DFT results

Compound & System & Functional & Remark & Defect level (+1/0) above E_V of silicon [eV] & Defect level (0/-1) above E_V of silicon [eV] \\
\hline
nitrided-SiO2/Si(110) & Si dangling bond (backed by three Si, a centre of the Pb family) near the interface, 1.0 Å into the Si from interface 2 & HISS & one site in one model; the same calculation in HSE06 failed its lab check & 0.14 & 1.25 \\